Simulation summary

Crystal, Space group, Theory, Static permittivity that screens a point charge
Ca₃Si₈P₁₄, No. 14, r2SCAN, 13.8